Computed values

At the r2SCAN level, a random alloy of Ca0.35Sr0.65MoO4 [I41/a] shows an alloy mixing energy E_mix of 5.3 meV/atom, a ΔH_mix/[x(1 − x)] of 0.140 eV per shared site, a ρ of 4.55 g/cm^3 and a relative excess volume V^E/V_Vegard of 0.1 %.
According to r²SCAN with HSE06 band edges, vanadium incorporated on the titanium sublattice in rutile titanium(IV) oxide [P4_2/mnm, #136] has a ZPL position for hole capture by a center of charge 0 of 1.82 eV, a Franck–Condon shift for hole capture at charge 0 of 0.82 eV, a mean phonon energy Eph for capture of a hole by the 0 charge state of 77 meV, a S (Huang–Rhys, lower bound) for h⁺ capture at q = 0 of 10.6, a classical hole capture barrier (q = 0) of 0.31 eV and a photoluminescence peak energy for radiative recombination of a valence-band hole with the defect in charge state 0 of 1.00 eV.
According to r2SCAN, germanium diffusing interstitially in corundum aluminum(III) oxide [R-3c, #167] (q=0) has a 2D migration barrier in the (0 0 1) plane of 1.99 eV and a three-dimensional diffusion barrier (upper limit) of 2.23 eV.
At the r²SCAN with HSE06 band edges level, the oxygen self-interstitial (O_i) in K4B10O19H4 [C2/c, #15] (in the growth that favours it most) shows a formation energy ΔEf with the Fermi level at the center of the bandgap of 1.49 eV.
At the r2SCAN level, a statistically disordered mixed crystal of (Ba0.65Ca0.35)2CuO3 [Immm, #71] shows an alloy mixing energy E_mix of 54.1 meV/atom, a ΔH_mix/[x(1 − x)] of 0.713 eV per shared site, a net spin magnetization of 0.00 μB per atom, a ρ of 5.68 g/cm^3 and a relative excess volume V^E/V_Vegard of 1.2 %.
At the r²SCAN with HSE06 band edges level, Al on Sn's site in α-PbO2-type SnO2 [Pbcn] (in the growth that favours it most) (remark: further charges may be stable) shows a formation energy ΔEf with the Fermi level at the center of the bandgap of 1.97 eV.
At the PBE0 level, the vacancy–phosphorus complex (V_O–P_Si) in low quartz (silicon(IV) oxide) (remark: P_Si–v_O(+3) may not be converged) shows a pairing energy (positive means attraction) for (P_Si-V_O)^3+ from P_Si^+ + V_O^2+ of -2.20 eV.
At the HSE06 level, the (010) surface of ZnB3O4(OH)3 [P21/c] (ending in B over OH, from the bulk band edges) shows an electron affinity (EA) of 1.27 eV.